DFT results

rhombohedral Zr2GeTe (R3m)
functional: r2SCAN meta-GGA
4d-projected electron count per Zr site in the occupied bands: 3.1
occupied Zr 4d band center relative to the Fermi level: -2.65 eV
4s-projected electron count per Ge site in the occupied bands: 1.3
occupied Ge 4s band center relative to the Fermi level: -9.19 eV
4p-projected electron count per Ge site in the occupied bands: 3.0
occupied Ge 4p band center relative to the Fermi level: -2.93 eV

LuP3O9 (Cc)
functional: r2SCAN meta-GGA
2p-projected electron count per O site in the occupied bands: 5.0
barycentre of the filled part of the O 2p band referenced to the valence band edge E_v: -2.81 eV

V2BrCl3 (C2/m)
functional: r2SCAN+U+rVV10
3d-projected electron count per V site in the occupied bands: 3.7
barycentre of the filled part of the V 3d band referenced to the valence band edge E_v: -1.02 eV
4p-projected electron count per Br site in the occupied bands: 5.4
barycentre of the filled part of the Br 4p band referenced to the valence band edge E_v: -3.35 eV
3p-projected electron count per Cl site in the occupied bands: 5.5
barycentre of the filled part of the Cl 3p band referenced to the valence band edge E_v: -4.06 eV

triclinic C7H7N3O2S (P-1)
functional: r2SCAN+rVV10
2p-projected electron count per C site in the occupied bands: 2.6
barycentre of the filled part of the C 2p band referenced to the valence band edge E_v: -5.16 eV
1s-projected electron count per H site in the occupied bands: 0.6
barycentre of the filled part of the H 1s band referenced to the valence band edge E_v: -6.72 eV
2p-projected electron count per O site in the occupied bands: 4.4
barycentre of the filled part of the O 2p band referenced to the valence band edge E_v: -3.82 eV

tetragonal Rh2PrB2C (I4/mmm)
functional: r2SCAN meta-GGA
5d-projected electron count per Pr site in the occupied bands: 1.8
occupied Pr 5d band center relative to the Fermi level: -2.98 eV
4d-projected electron count per Rh site in the occupied bands: 8.2
occupied Rh 4d band center relative to the Fermi level: -2.51 eV
2p-projected electron count per B site in the occupied bands: 2.4
occupied B 2p band center relative to the Fermi level: -4.30 eV

orthorhombic BeGeN2 (Pna2_1)
functional: r2SCAN meta-GGA
4s-projected electron count per Ge site in the occupied bands: 0.9
barycentre of the filled part of the Ge 4s band referenced to the valence band edge E_v: -9.11 eV
4p-projected electron count per Ge site in the occupied bands: 1.2
barycentre of the filled part of the Ge 4p band referenced to the valence band edge E_v: -4.06 eV
2p-projected electron count per N site in the occupied bands: 4.3
barycentre of the filled part of the N 2p band referenced to the valence band edge E_v: -3.11 eV

orthorhombic Bi2GaRb3 (Ibam)
functional: r2SCAN+rVV10
4p-projected electron count per Rb site in the occupied bands: 6.0
barycentre of the filled part of the Rb 4p band referenced to the valence band edge E_v: -12.29 eV
4s-projected electron count per Ga site in the occupied bands: 1.2
barycentre of the filled part of the Ga 4s band referenced to the valence band edge E_v: -5.68 eV
4p-projected electron count per Ga site in the occupied bands: 2.0
6s-projected electron count per Bi site in the occupied bands: 1.7

tetragonal RhCo2Ti5Zr2 (P4/mbm)
functional: r2SCAN meta-GGA
4d-projected electron count per Rh site in the occupied bands: 8.3
occupied Rh 4d band center relative to the Fermi level: -3.43 eV

hexagonal SnCuSm3S7 (P6_3)
functional: r2SCAN meta-GGA
3p-projected electron count per S site in the occupied bands: 4.7
barycentre of the filled part of the S 3p band referenced to the valence band edge E_v: -2.58 eV

cubic NiPS (P2_13)
functional: r2SCAN meta-GGA
3d-projected electron count per Ni site in the occupied bands: 8.7
occupied Ni 3d band center relative to the Fermi level: -3.09 eV
3p-projected electron count per P site in the occupied bands: 3.4
occupied P 3p band center relative to the Fermi level: -4.72 eV
3p-projected electron count per S site in the occupied bands: 4.5
occupied S 3p band center relative to the Fermi level: -5.09 eV

monoclinic VBaKS4 (P2_1/m)
functional: r2SCAN+rVV10
3p-projected electron count per S site in the occupied bands: 4.8
barycentre of the filled part of the S 3p band referenced to the valence band edge E_v: -1.77 eV

rhombohedral YLaBa3S6 (R-3c)
functional: r2SCAN+rVV10
3p-projected electron count per S site in the occupied bands: 5.1
barycentre of the filled part of the S 3p band referenced to the valence band edge E_v: -1.28 eV

tetragonal Cu2SmSi2 (I4/mmm)
functional: r2SCAN meta-GGA
5d-projected electron count per Sm site in the occupied bands: 2.4
occupied Sm 5d band center relative to the Fermi level: -2.89 eV
3d-projected electron count per Cu site in the occupied bands: 9.7
occupied Cu 3d band center relative to the Fermi level: -3.80 eV
3p-projected electron count per Si site in the occupied bands: 3.2
occupied Si 3p band center relative to the Fermi level: -3.53 eV

cubic Ti3PbBa4O12 (Im-3m)
functional: r2SCAN meta-GGA
3d-projected electron count per Ti site in the occupied bands: 2.0
barycentre of the filled part of the Ti 3d band referenced to the valence band edge E_v: -2.81 eV
2p-projected electron count per O site in the occupied bands: 5.1
barycentre of the filled part of the O 2p band referenced to the valence band edge E_v: -1.92 eV

monoclinic V2O5 (Cc)
functional: r2SCAN meta-GGA
3d-projected electron count per V site in the occupied bands: 2.9
barycentre of the filled part of the V 3d band referenced to the valence band edge E_v: -3.41 eV
2p-projected electron count per O site in the occupied bands: 4.7
barycentre of the filled part of the O 2p band referenced to the valence band edge E_v: -2.37 eV

TmTl (Pm-3m)
functional: r2SCAN meta-GGA
5d-projected electron count per Tm site in the occupied bands: 2.0
occupied Tm 5d band center relative to the Fermi level: -2.37 eV
6s-projected electron count per Tl site in the occupied bands: 1.3
occupied Tl 6s band center relative to the Fermi level: -7.17 eV
6p-projected electron count per Tl site in the occupied bands: 2.2
occupied Tl 6p band center relative to the Fermi level: -2.39 eV